SiOCH(CH3)2 on Si-terminated C54-TiSi2(111) | rev-vdW-DF2 | minimum Si(ads)-Si(surf) bond distance: 2.37 Å | closest Si(ads)–Ti(surf) contact: 2.60 Å | C-C bond length of the adsorbed species: 1.52 Å | d_C–O of the adsorbed species: 1.45 Å | d_O–Si of the adsorbed species: 1.65 Å